DFT results

At the PBE+D3(BJ) level, VBiC$_{2}$ [P6$_{3}$mc] (remark: doubtful: the gap is so narrow that the bands may be crossed or inverted) shows a theoretical minimum direct energy gap of 0.451 eV.
At the PBEsol level, the (11-20) surface of BaTiNi2Sb2 [R3m] (4.3 Å film) shows a theoretical minimum direct energy gap of 0.398 eV.
In the lab, bulk SiC (cubic, F-43m) shows a smallest direct gap of 6.0 eV (300 K). At the LDA level, the (110) facet of 3C-SiC [F$\bar{4}$3m] (slab thickness 6.2 Å, H-passivated) shows a theoretical minimum direct energy gap of 2.505 eV.
At the PBE0 level, the (100) facet of In$_{3}$P$_{2}$As [Imm2] (4.2 Å thick layer) shows a theoretical minimum direct energy gap of 3.125 eV.
Experiment gives bulk PbSe (rocksalt, Fm-3m) a smallest direct gap of 0.29 eV (300 K, direct). At the revPBE level, the (110) facet of rock salt PbSe [Fm$\bar{3}$m] (4.3 Å thick layer) shows a theoretical minimum direct energy gap of 1.805 eV.
In experiments on bulk TiO2 (anatase, I41/amd), the smallest direct gap is 3.5 eV. At the HSE06 level, the (010) surface of TiO2 [Pnma] (3.8 Å film) shows a theoretical minimum direct energy gap of 5.229 eV.
At the PBE+D3(BJ) level, the (11$\bar{2}$0) facet of GaTlPAs [R3m] (6.2 Å thick layer) shows a theoretical minimum direct energy gap of 0.545 eV.
According to LDA, a two-dimensional (2D) nanosheet of TiPBr [P3m1] (N = 2 layers) has a theoretical minimum direct energy gap of 0.850 eV.